Simulation summary

1. rhombohedral WMg3Cu4O8 in R-3m, rhombohedral: HSE06 hybrid DFT computed energy gap including spin-orbit interaction 1.72 eV, crystallographic density Dx 5.64 g cm⁻³, decomposition energy ΔEd (compound minus competing phases) 61 meV atom⁻¹
2. orthorhombic CrScCoO4 in Imma, orthorhombic: HSE06 hybrid DFT computed minimum direct band gap 3.62 eV
3. monocalcium silicate-walstromite: G0W0 from r2SCAN, before the exciton computed G0W0 band gap without excitonic effects 7.99 eV
4. hexagonal Y2NaRbO4 in P-6m2, hexagonal: r2SCAN meta-GGA atomic volume 15.5 Å3/atom
5. trigonal V3Pt6NbTe3Se9S8 in P3, trigonal: r2SCAN meta-GGA (remark: the magnetic order is undecided) largest site-resolved magnetic moment 1.21 μB, Js 0.07 T, spin polarization ratio at the Fermi energy (absolute value) 58 %, min(E_non-FM) − EFM 0.0 meV per magnetic atom
6. hexagonal SnPt3(10-11) slab in P-6m2, hexagonal: DFT (PBEsol) surface formation energy 1.51 J/m^2
7. orthorhombic SnGaZnSb3 in Imm2, orthorhombic: r2SCAN+rVV10 E_form -0.09 eV per atom
8. monoclinic BeHg15Ag8GdB7Se32 in P2, monoclinic: r2SCAN+rVV10 atomic volume 23.7 Å3/atom
9. SrSeO4 in Ia-3d: DFT (PBEsol) crystallographic density Dx 4.14 g cm⁻³, decomposition energy ΔEd (compound minus competing phases) 108 meV atom⁻¹ [experiment: SrSeO4 (monoclinic, P21/c): density 4.23 g/cm³]
10. ZnGeP2 in P-4m2, neutral Zn vacancy: r2SCAN meta-GGA (remark: unsure) total magnetic moment difference (cell with one vacancy minus perfect cell) 0.00 μB
11. Li5Zn2N3 in R3m, elements: metals: r2SCAN meta-GGA formation energy E_f of the most favorable swap defect between two different elements 0.33 eV
12. triclinic N8H31CuI8O32 in P1, triclinic: HSE06+D3 computed energy gap 1.73 eV
13. Zr4As3 in I-43d, (100) surface: r2SCAN meta-GGA surface formation energy 1.36 J/m^2
14. triclinic Lu2CoS2O14Te2 in P-1, triclinic: r2SCAN+U crystallographic density Dx 5.31 g cm⁻³, decomposition energy ΔEd (compound minus competing phases) -26 meV atom⁻¹
15. triclinic V5TaBiGdO18 in P1, triclinic: r2SCAN meta-GGA B0 36 GPa
16. hexagonal zinc germanium dinitride (ZnGeN2) in P-62m, hexagonal: r2SCAN meta-GGA mean surface energy of the equilibrium morphology 1.40 J/m^2, fractional area of the dominant set of symmetry-equivalent faces on the Wulff polyhedron 51 %, flatness of the Wulff construction 1.22, Wulff shape elongation 1, 5 nm particle formation energy -0.013 eV per atom
17. monoclinic Cs2SiTe3 in C2/m, monoclinic: r2SCAN+rVV10 B0 12 GPa
18. trigonal PbTlHf5B8 in P3m1, trigonal: r2SCAN meta-GGA mean surface energy of the equilibrium morphology 0.80 J/m^2, fractional area of the dominant set of symmetry-equivalent faces on the Wulff polyhedron 78 %, flatness of the Wulff construction 6.59, Wulff shape elongation 1, sphericity of the equilibrium crystal shape 0.54, 5 nm particle formation energy -0.693 eV per atom
19. orthorhombic TiHf3N2(113) slab in Amm2, orthorhombic: r2SCAN meta-GGA surface formation energy 2.44 J/m^2
20. tetragonal WSi(103) slab in P4/nmm, tetragonal: r2SCAN meta-GGA surface formation energy 2.76 J/m^2
21. trigonal Sn2Cd3TeI4Br4 in P-3m1, trigonal: r2SCAN+rVV10 decomposition energy ΔEd (compound minus competing phases) 35 meV atom⁻¹
22. KCuIn2S4 in I-42m: DFT (PBEsol) E_form -0.60 eV per atom
23. triclinic K2H2C(OH)2 in P-1, triclinic: r2SCAN+rVV10 magnetization M 0.00 Bohr magnetons per atom
24. orthorhombic VSr2SbO6(010) slab in Cmc2_1, orthorhombic: r2SCAN meta-GGA surface formation energy 0.57 J/m^2
25. triclinic CeGe7O16 in P1, triclinic: r2SCAN meta-GGA shear modulus G 17 GPa, elastic modulus (E) 39 GPa
26. tetragonal cesium monosilicide (CsSi) in I4_1/a, tetragonal: HSE06 hybrid DFT computed energy gap 1.62 eV
27. tetragonal V3Te2(001) slab in I4/mmm, tetragonal: r2SCAN+rVV10 E_vac − EF 4.04 eV
28. tetragonal InAu6Pd(112) slab in I4/mmm, tetragonal: r2SCAN meta-GGA E_vac − EF 4.90 eV
29. ZrSnO3 in R-3: HSE06 hybrid DFT computed energy gap 3.17 eV
30. tetragonal Cu2RuTi2 in I4/mmm, tetragonal: r2SCAN meta-GGA magnetization M 0.00 Bohr magnetons per atom
31. cubic trilithium tantalate (Li3TaO4) in I-43m, cubic: r2SCAN meta-GGA E_form -2.71 eV per atom
32. orthorhombic RhRe in Pnma, orthorhombic: r2SCAN meta-GGA average energy of a set of vacancies 2.87 eV